First-principles data

HfZr2NbO8 (I4/mmm, #139) was studied in DFT-PBEsol (remark: doubtful: a missing or small moment may come from starting with too little spin, or none), where its average DOS within approximately ±0.4 eV of the Fermi level equals 0.387 states/eV per atom. Within HSEsol, TiSn2 (Fddd) (on the lattice of MoSn2) is found to have an average DOS within approximately ±0.4 eV of the Fermi level of 0.491 states/eV per atom. In6PN2Sb3 (Cm) was studied in DFT-PBEsol, where its average DOS within approximately ±0.4 eV of the Fermi level equals 0.229 states/eV per atom. Ba3Cu6SiGe2 (C2/m, #12) (under biaxial strain of +2.25% in the (001) plane) was studied in DFT (r2SCAN), where its average DOS within approximately ±0.4 eV of the Fermi level equals 0.365 states/eV per atom and its avg. in-plane stress (+ = tension) equals 3.724 GPa. Within hybrid DFT (HSE06), InSb (Cmcm, #63) (+1.5% [010]/[100] shear strain) is found to have an average DOS within approximately ±0.4 eV of the Fermi level of 0.324 states/eV per atom. GeSi10C5 (P3m1) (at 4 GPa) was studied in vdW-DF3-opt2, where its average DOS within approximately ±0.4 eV of the Fermi level equals 0.262 states/eV per atom. Within HSE06+D3(BJ), C12H12Br4CuN2 (P-1, #2) (under biaxial strain of +1.6% in the (100) plane, other dimensions fixed) (remark: doubtful: a missing or small moment may come from starting with too little spin, or none) is found to have an average DOS within approximately ±0.4 eV of the Fermi level of 0.074 states/eV per atom. Within DFT (r2SCAN), InBi (C2/m, #12) is found to have an average DOS within approximately ±0.4 eV of the Fermi level of 0.407 states/eV per atom. Within DFT (r2SCAN), Si2CGe (Cm, #8) (under biaxial strain of -1.5% in the (001) plane) is found to have an average DOS within approximately ±0.4 eV of the Fermi level of 0.122 states/eV per atom, a strain energy per atom of 5.578 meV per atom and an avg. in-plane stress (+ = tension) of -3.764 GPa. FeAg3F7 (Cmmm, #65) (+5.4% [100]/[001] shear strain) was studied in AM05, where its average DOS within approximately ±0.4 eV of the Fermi level equals 0.553 states/eV per atom, its DOS spin polarization near EF equals 31.92 % and its largest local magnetic moment (spin contribution) equals 3.996 μB. TiMo3S2Te6 (P3m1) (at 1.5 GPa) was studied in MVS, where its average DOS within approximately ±0.4 eV of the Fermi level equals 0.248 states/eV per atom. Nb4GaS8 (F-43m) was studied in DFT-PBEsol, where its average DOS within approximately ±0.4 eV of the Fermi level equals 0.491 states/eV per atom.